Calculated properties

Q: What does r²SCAN give for Mn4VHf (R3m)?
A: The average Bader volume per Hf atom is 15.1 Å3, the average Bader volume per V atom is 13.6 Å3 and the average Bader volume per Mn atom is 15.1 Å3.